{"compound": "two-layer WSSe stack with atomic planes Se, W, S, S, W, Se from bottom to top, under interlayer sliding from AbA BcB into AbA CaC stacking", "system": "at 2 GPa vertical pressure, sites listed from the bottom up, capitals for anions", "method": "HSE06-D3(BJ) on r2SCAN+rVV10 geometries", "remark": "not checked against measurements", "change in the electrostatic potential jump, upper minus lower vacuum [mV]": 176.0, "switchable 2D polarization (half the absolute change in out-of-plane dipole moment per unit area) [pC/m]": 0.779}
{"compound": "antiparallel bilayer of Bi2Se3 sliding from AbCaB CbAcB to AbCaB AcBaC stacking", "system": "site order: bottom to top, uppercase = anion", "method": "r2SCAN+rVV10", "remark": "not checked against measurements", "change in the electrostatic potential jump, upper minus lower vacuum [mV]": -24.4, "switchable 2D polarization (half the absolute change in out-of-plane dipole moment per unit area) [pC/m]": 0.108, "Eb [meV/Å^2]": 17.88, "interlayer sliding barrier [meV per unit cell]": 25.70, "sliding barrier per area ΔE/A [meV/Å^2]": 1.742, "ideal interlayer shear strength [MPa]": 374}